Mo1 Rh1 Ta1 Ti1 (P4mm); optB88-vdW; cell volume per atom: 15.9 Å^3/atom
As1 La1 O4 (I4_1/a); LDA; cell volume per atom: 12.9 Å^3/atom
Mo1 Na2 O2 S2 (C2/c); r2SCAN; cell volume per atom: 21.0 Å^3/atom
La2 S1 Sb1 (C2/m); MACE-MPA-0 (machine-learned potential); cell volume per atom: 30.6 Å^3/atom